PBE run on Sn6SiGeO16 [Immm, #71] finished: E_mix (ref. Sn3GeO8 and Sn3SiO8, both Cmmm) = 2.692 meV atom⁻¹